Calculated properties

Calculations on Sb on Ta's site in B-Ta2O5 (space group C2/c) with r2SCAN with HSE06 band edges yield a 0–0 transition energy for hole capture starting from charge state -2 of 3.41 eV, a relaxation energy E_rel (hole capture, initial charge -2) of 1.00 eV, a mean phonon energy of the q → q + 1 hole-capture transition with q = -2 of 72 meV, a S (Huang–Rhys, lower bound) for h⁺ capture at q = -2 of 13.9, a classical NMP hole-capture barrier (initial charge state -2) of 1.44 eV and a PL FWHM (300 K, hole capture, initial charge -2) of 0.67 eV. With r2SCAN ΔSCF, we obtain for a substitutional C impurity at the Al site (C_Al) in AlN (charge +1, atom: N with 1 C at 1.59 Å and 3 Al at 2.00 Å, 1.6 Å from the defect) (remark: such values missed their lab check) a binding-energy shift of the N 1s photoemission peak from its position in the defect-free material of 1.55 eV, an initial-state term of ΔEB(N 1s) (defective minus perfect crystal) of 1.80 eV and a screening contribution to the N 1s binding-energy shift with respect to the pristine crystal of -0.25 eV. Calculations on single Sb atom on freestanding monolayer h-BN with one B vacancy with RPBE on r2SCAN+rVV10 geometries (remark: the same calculation in r2SCAN+rVV10 missed its lab check; the top is a crossing of two electronic states) yield a saddle-point energy for passing through, measured from the free-atom limit of -1.37 eV and an energy change from an adatom on the pristine sheet to the transition state for crossing the sheet of -1.48 eV. With DFT-r2SCAN, we obtain for a vacancy–O defect pair (V_Si–O_N) in β-Si3N4 (defect charge -3, at the N position coordinated by 3 silicon atoms at 1.73 Å) an average partial charge from Bader analysis of 2 nitrogen atoms 3.1 Å away from the defect center of -2.32 e, an average partial charge from Bader analysis of 2 nitrogen atoms 3.4 Å away from the defect center of -2.32 e, a Q_Si (Bader, single atom at r = 3.4 Å from the defect centre) of 3.07 e, a Q_N (Bader, single atom at r = 3.5 Å from the defect centre) of -2.32 e and an average partial charge from Bader analysis of 2 silicon atoms 3.7 Å away from the defect center of 3.07 e. With DFT-r2SCAN, we obtain for C on O's site next to Si on Hf's site in monoclinic HfO2 (space group P21/c) (charge +2, on the O site with 3 Hf at 2.04 to 2.14 Å, atom: C with 2 O at 1.44 to 1.48 Å, 1 Si at 1.84 Å and 1 Hf at 2.41 Å, part of the defect) a net Bader charge on C in the ground state of -0.12 e. Calculations on the metathesis reaction InCl3 + SiH2Cl2 → InHCl2 + SiHCl3 in the gas phase with transition-state theory with Eckart tunneling on CCSD(T)//ωB97X-D3(BJ) (remark: not checked against measurements; its basis overbinds saddles with such heavy atoms, so the barrier is probably too low) yield a log₁₀[k∞(100 °C)/(cm³ molec⁻¹ s⁻¹)] of -24.8, a log₁₀[k∞(200 °C)/(cm³ molec⁻¹ s⁻¹)] of -22.7, a log₁₀[k∞(300 °C)/(cm³ molec⁻¹ s⁻¹)] of -21.3 and a log₁₀[k∞(400 °C)/(cm³ molec⁻¹ s⁻¹)] of -20.3. With r2SCAN+rVV10, we obtain for antipolar orthorhombic (Pbca) ZrO2 with Sr on 3.12% of the cation sites and compensating vacancies on 1.56% of the O sites (clamped to the polar phase's (001) plane at +2% biaxial strain, in its own lowest orientation, one quasi-random Zr31SrO63 cell) an effective number of nearest neighbors of Sr of 6.3, an average bond length of Sr of 2.482 Å, an effective number of nearest neighbors of Zr of 6.6, an average bond length of Zr of 2.155 Å, an effective number of nearest neighbors of O of 3.3 and an average bond length of O of 2.155 Å. With rev-vdW-DF2//r2SCAN+rVV10, we obtain for the reaction Si3H8(g) → Si2H5* + SiH3* (dissociative adsorption; the two halves go to facing atoms of two dimer rows) at whichever two nearby dimer atoms give the lowest path (bare Si and bare Si) on unpassivated, adsorbate-free Si(001) surface, 2×1 (slab model with a 2.36 nm² lateral cell) (remark: not checked against measurements) an E_ads before reaction (negative = bound) of -0.78 eV and an energy of reaction from isolated reactants to product, at the best site identified of -2.60 eV.